Q: What does r2SCAN give for Sc8TiC6 (No. 1) (pair arrangement: intermediate)?
A: The DOS within ~0.4 eV of EF is 0.629 states/eV per atom.

Task: estimate the r2SCAN result for Cd substituting for Cu in YCuF6 (R-3) (1 in 4).
Answer: computed largest energy gap near the Fermi level 4.951 eV and computed energy gap between occupied and unoccupied states 0.000 eV

Task: estimate the PBEsol result for neutral antisite Sn on the Se sublattice (next to 1 In and 5 Sn) in InSn3Se4 (No. 123) (32-site supercell).
Answer: DOS within ~0.4 eV of EF 0.304 states/eV per atom

Q: What does PBEsol give for the (001) face of RhPt2Bi4 (No. 12) (12.1-Å-thick slab)?
A: The E_surf is 1.1 J m-2.

Q: What does HLE16 give for Bi substituting for As in WZ GaAs (substituted fraction x = 1/24)?
A: The computed largest energy gap near the Fermi level is 0.531 eV and the computed energy gap between occupied and unoccupied states is 0.531 eV.
As measured, undoped GaAs (F-43m) has a band gap of 1.43 eV (bulk).

Q: What does PBEsol give for a neutral Ge vacancy in Ca2RhGeSn (No. 12) (30-site supercell)?
A: The DOS within ~0.4 eV of EF is 0.534 states/eV per atom.

Task: estimate the HSE06 result for the (10-10) face of NbCoP (No. 189) (10.4-Å-thick slab).
Answer: DOS within ~0.2 eV of EF 0.549 states/eV per atom

Task: estimate the HISS result for In substituting for Ge in BGO (Bi4Ge3O12) (substituted fraction x = 1/6).
Answer: computed largest energy gap near the Fermi level 4.990 eV, computed energy gap between occupied and unoccupied states 0.000 eV, net spin magnetization integrated over the cell 1 μ_B and maximum local spin moment 0.073 μ_B
When undoped Bi4Ge3O12 (eulytite, I-43d) is measured, the band gap is 4.1 eV (298 K, approximate value).